Within r²SCAN+rVV10, a C atom (in CHO2; bonded to 2 O, and to Rh of the surface) of reacted HCOOH (split into CHO2 (on Rh) and H (on Rh)) on bare Rh(111) surface (1.01 nm⁻² coverage) (remark: other products may be lower) is found to have a shortest bond length C-O of 1.25 Å, a longest bond length C-O of 1.33 Å, a bond length C-Rh (to the surface) of 1.97 Å and a height above the adsorbate-free surface's top heavy atom of 1.9 Å.